| Formula | System | Theory | Remark | Binding energy of the Pt 4f7/2 photoemission line (zero at the Fermi level, calibrated using one measured line) [eV] | Pt 4f7/2 binding energy shift relative to the substrate peak [eV] |
|---|---|---|---|---|---|
| pristine platinum (111) substrate | surface Pt atom (bonded to 9 Pt, and to Cl of the adsorbate; level with the adsorbate-free surface's top heavy atom; one of 6 alike) beside the adsorbed product of the step WCl4* → WCl3* + Cl* (earlier: WCl5 dissociates at its bond to Cl), adsorption density 0.94 nm⁻² | RPBE ΔSCF on r²SCAN+rVV10 geometries | its lab check passed, but had no case like this; the program warned about the relaxation's electronic state; the product may have lower forms | 70.92 | -0.14 |